evGW@r²SCAN gives bismuth scandium oxide in #161 (at the lattice parameters of BiGaO₃) a calculated bandgap of 4.30 eV.